Computed values

| compound | space group | system | method | remark | min. optical phonon freq. at Γ (imag. as negative) [cm⁻¹] |
|---|---|---|---|---|---|
| AlPS2Se2 | P1 | - | DFT-HSE06 | - | 72.58 |
| orthorhombic Cu$_{2}$CdSnTe$_{4}$ | Ama2, No. 40 | - | SevenNet-l3i5 (machine-learned potential) | - | 30.79 |
| tetragonal ordered MgZnZr$_{0.5}$Ti$_{0.5}$Ir | P$\bar{4}$m2, No. 115 | - | DFT-PBEsol | - | 54.71 |
| ScWCo | Imma | - | MACE-MPA-0 (machine-learned potential) | - | 66.64 |
| BeCd3SeTe3 | Amm2 | - | MACE-MPA-0+D3(BJ) (machine-learned potential) | - | 22.08 |
| cubic Ir$_{7}$In | Fm$\bar{3}$m, No. 225 | - | DFT-HSE06 | - | 93.23 |
| orthorhombic ordered CuAlSe$_{1.75}$S$_{0.25}$ | Imm2, No. 44 | - | PET-MAD-S 1.6 (machine-learned potential) | - | 45.72 |
| Fe5Co2Pt2Ni | P4mm | - | SevenNet-l3i5 (machine-learned potential) | - | 36.45 |
| cubic VMnFeMg | F$\bar{4}$3m, No. 216 | - | DFT-PBEsol | doubtful | 207.3 |
| FeCu9Zn2 | P4/mmm | - | PET-OMat-S (machine-learned potential) | - | 85.06 |
| hexagonal MgZnSi | P6$_{3}$/mmc, No. 194 | - | HSEsol | - | -95.70 |
| tetragonal YTi$_{2}$Ru$_{3}$ | P4/mmm, No. 123 | - | MACE-MPA-0 (machine-learned potential) | - | 83.88 |
| rhombohedral In$_{2}$Al$_{5}$Sb$_{6}$As | R3m, No. 160 | - | PET-MAD-S 1.6+D3(BJ) (machine-learned potential) | - | 23.48 |
| monoclinic Co$_{2}$Ni$_{3}$PtGe$_{6}$ | Pm, No. 6 | - | MACE-MPA-0 (machine-learned potential) | - | 68.13 |
| tetragonal Pt$_{6}$InSb | P4/mmm, No. 123 | - | PET-OMat-S (machine-learned potential) | - | 58.85 |
| C2H4N2S2 | P21/c | at 1 GPa | HSE06+D3(BJ) | - | 68.42 |